First-principles data

formula; case; functional; remark; result
amorphous InGaZnO4 of low density (5.24 g/cm³); O atom (neighbours Ga at 1.87 Å (which has 4 O), Ga at 1.90 Å (4 O), In at 2.23 Å (6 O)), defect-free, quenched sample 1, 1 eV broadening, energy scale calibrated to ZnO's measured peak; r2SCAN with a full core hole; "not checked against measurements; a learned potential made the glass"; "X-ray absorption cross-section σ at O K-edge peak 1 of 3 1.25 Mb; O K-edge XANES peak height (absolute cross section, 2nd of 3 peaks) 0.52 Mb; maximum cross-section of the 3rd of 3 peaks in the O K-edge absorption spectrum 0.34 Mb"
a-InGaZnO (In:Ga:Zn = 1:1:4); O atom (neighbours Ga at 1.83 Å (which has 4 O), Zn at 1.92 Å (4 O), Zn at 1.98 Å (4 O)), defect-free, quenched sample 2, 1 eV broadening, energy scale calibrated to ZnO's measured peak; LAK with a full core hole on r2SCAN geometries; "not checked against measurements; a learned potential made the glass"; "X-ray absorption cross-section σ at O K-edge peak 1 of 2 1.29 Mb; O K-edge XANES peak height (absolute cross section, 2nd of 2 peaks) 0.89 Mb"
a-InGaZnO (In:Ga:Zn = 4:1:1); "O atom (neighbours Zn at 1.94 Å (which has 5 O), In at 2.04 Å (6 O), In at 2.05 Å (5 O); 3.16 Å from the defect) at an O vacancy (charge 0; the missing O was bonded to 3 In and 1 Zn; nearest metals In at 1.9 Å, In at 2.0 Å, In at 2.4 Å, Zn at 2.7 Å and Ga at 3.6 Å), 1 eV broadening, energy scale calibrated to ZnO's measured peak"; LAK with a full core hole on r2SCAN geometries; "not checked against measurements; a learned potential made the glass; it may ionize in a larger cell"; "X-ray absorption cross-section σ at O K-edge peak 1 of 4 0.78 Mb; O K-edge XANES peak height (absolute cross section, 2nd of 4 peaks) 0.72 Mb; maximum cross-section of the 3rd of 4 peaks in the O K-edge absorption spectrum 0.61 Mb; oxygen K-edge X-ray absorption cross section at peak 4 of 4 0.58 Mb"
a-InGaZnO (In:Ga:Zn = 1:2:1); O atom (neighbours Ga at 2.00 Å (which has 5 O), Zn at 2.09 Å (4 O), Ga at 2.10 Å (5 O), In at 2.10 Å (5 O)), defect-free, quenched sample 1, 1 eV broadening, energy scale calibrated to ZnO's measured peak; r2SCAN with a full core hole; "not checked against measurements; a learned potential made the glass"; "X-ray absorption cross-section σ at O K-edge peak 1 of 3 1.10 Mb; O K-edge XANES peak height (absolute cross section, 2nd of 3 peaks) 0.59 Mb; maximum cross-section of the 3rd of 3 peaks in the O K-edge absorption spectrum 0.95 Mb"
amorphous In-Ga-Zn oxide (In:Ga:Zn = 1:3:6); "O atom (of a hydroxyl; neighbours Zn at 1.97 Å (which has 4 O), In at 2.14 Å (5 O); H at 0.970 Å; 0.97 Å from the defect) at interstitial H (charge +1; as a hydroxyl; nearest metals Zn at 2.5 Å, Zn at 2.5 Å, In at 2.7 Å, Ga at 2.9 Å and Zn at 3.0 Å), 1 eV broadening, energy scale calibrated to ZnO's measured peak"; r2SCAN with a full core hole; "not checked against measurements; a learned potential made the glass; the structure isn't a minimum in HSE06"; "X-ray absorption cross-section σ at O K-edge peak 1 of 2 1.21 Mb; O K-edge XANES peak height (absolute cross section, 2nd of 2 peaks) 0.84 Mb"
a-InGaZnO (In:Ga:Zn = 3:1:2); O atom (neighbours Ga at 1.83 Å (which has 5 O), In at 2.08 Å (5 O), In at 2.11 Å (6 O)), defect-free, quenched sample 2, 1 eV broadening, energy scale calibrated to ZnO's measured peak; r2SCAN with half a core hole; "not checked against measurements; a learned potential made the glass"; "X-ray absorption cross-section σ at O K-edge peak 1 of 4 1.00 Mb; O K-edge XANES peak height (absolute cross section, 2nd of 4 peaks) 0.94 Mb; maximum cross-section of the 3rd of 4 peaks in the O K-edge absorption spectrum 0.78 Mb; oxygen K-edge X-ray absorption cross section at peak 4 of 4 0.52 Mb"
a-InGaZnO (In:Ga:Zn = 2:1:2); O atom (neighbours Zn at 1.89 Å (which has 4 O), Zn at 1.94 Å (4 O), In at 2.08 Å (5 O)), defect-free, quenched sample 1, 1 eV broadening, energy scale calibrated to ZnO's measured peak; r2SCAN with a full core hole; "not checked against measurements; a learned potential made the glass"; "X-ray absorption cross-section σ at O K-edge peak 1 of 3 0.89 Mb; O K-edge XANES peak height (absolute cross section, 2nd of 3 peaks) 0.90 Mb; maximum cross-section of the 3rd of 3 peaks in the O K-edge absorption spectrum 0.45 Mb"
amorphous In-Zn mixed oxide with a molar In-to-Zn ratio of 1:3; O atom (neighbours Zn at 1.90 Å (which has 4 O), Zn at 1.98 Å (4 O), In at 2.13 Å (5 O), In at 2.57 Å (6 O)), defect-free, quenched sample 3, 1 eV broadening, energy scale calibrated to ZnO's measured peak; r2SCAN with half a core hole; "not checked against measurements; a learned potential made the glass"; "X-ray absorption cross-section σ at O K-edge peak 1 of 2 1.13 Mb; O K-edge XANES peak height (absolute cross section, 2nd of 2 peaks) 0.59 Mb"
amorphous In-Ga oxide (In:Ga = 1:1); O atom (neighbours Ga at 1.92 Å (which has 4 O), Ga at 2.09 Å (5 O), In at 2.25 Å (6 O), In at 2.28 Å (6 O)), defect-free, quenched sample 1, 1 eV broadening, energy scale calibrated to ZnO's measured peak; LAK with a full core hole on r2SCAN geometries; "not checked against measurements; a learned potential made the glass"; "X-ray absorption cross-section σ at O K-edge peak 1 of 3 1.23 Mb; O K-edge XANES peak height (absolute cross section, 2nd of 3 peaks) 0.93 Mb; maximum cross-section of the 3rd of 3 peaks in the O K-edge absorption spectrum 0.96 Mb"
amorphous In-Zn mixed oxide with a molar In-to-Zn ratio of 1:1; O atom (neighbours Zn at 1.97 Å (which has 4 O), In at 2.17 Å (6 O), In at 2.17 Å (6 O), In at 2.22 Å (5 O)), defect-free, quenched sample 3, 1 eV broadening, energy scale calibrated to ZnO's measured peak; r2SCAN with a full core hole; "not checked against measurements; a learned potential made the glass"; "X-ray absorption cross-section σ at O K-edge peak 1 of 2 0.93 Mb; O K-edge XANES peak height (absolute cross section, 2nd of 2 peaks) 0.81 Mb"
a-InGaZnO (In:Ga:Zn = 5:1:6); "O atom (of a hydroxyl; neighbours Zn at 2.09 Å (which has 4 O), In at 2.32 Å (6 O), In at 2.39 Å (5 O); H at 0.968 Å; 0.97 Å from the defect) at interstitial H (charge +1; as a hydroxyl; nearest metals Zn at 2.6 Å, In at 2.7 Å, In at 2.7 Å, In at 2.9 Å and Zn at 2.9 Å), 1 eV broadening, energy scale calibrated to ZnO's measured peak"; r2SCAN with half a core hole; "not checked against measurements; a learned potential made the glass"; "X-ray absorption cross-section σ at O K-edge peak 1 of 3 1.14 Mb; O K-edge XANES peak height (absolute cross section, 2nd of 3 peaks) 0.87 Mb; maximum cross-section of the 3rd of 3 peaks in the O K-edge absorption spectrum 0.87 Mb"
a-InGaZnO (In:Ga:Zn = 2:1:1); "O atom (neighbours Ga at 1.86 Å (which has 4 O), Ga at 1.97 Å (5 O), In at 2.11 Å (6 O); 2.4 Å from the defect) at an O vacancy (charge 0; the missing O was bonded to 2 Ga and 1 Zn; nearest metals Zn at 1.5 Å, Ga at 1.6 Å, Ga at 2.3 Å, Ga at 2.5 Å and Ga at 3.4 Å), 1 eV broadening, energy scale calibrated to ZnO's measured peak"; r2SCAN with half a core hole; "not checked against measurements; a learned potential made the glass"; "X-ray absorption cross-section σ at O K-edge peak 1 of 3 1.06 Mb; O K-edge XANES peak height (absolute cross section, 2nd of 3 peaks) 0.86 Mb; maximum cross-section of the 3rd of 3 peaks in the O K-edge absorption spectrum 0.54 Mb"